Within r²SCAN+rVV10, NMe3 adsorbed on Si(111), with one H on each top Si atom (coverage 0.87 per nm², intact) is found to have a shortest nonbonded distance from adsorbate H to surface H of 2.31 Å and a largest change in C-H bond length on adsorption of 0.014 Å.